Task: estimate the DFT (r2SCAN) result for Zr solute atom at an In lattice site near the I1 SF on (0001) of InN (indium(III) nitride) (space group P6_3mc, no. 186) (in the q = +1 charge state) (remark: not checked against measurements).
Answer: segregation energy (on the site nearest the fault plane, negative if bound, from the side of the polar fault on which the guest's energy is lower) 0.043 eV and segregation energy (on the lowest site near the fault, negative if bound, from the side of the polar fault on which the guest's energy is lower) 0.004 eV

Task: estimate the r²SCAN on HSE06 geometries result for Zn on Si's site in diamond cubic Si (space group Fd-3m) (charge 0, spin 1, about C3v symmetry, nucleus: Si with 1 Zn at 2.34 Å and 3 Si at 2.34 Å, 2.34 Å from the atom with the most spin) (remark: the ground state is unsure; sensitive to the k-mesh).
Answer: net spin on the atom (in its Voronoi cell) 0.011 electrons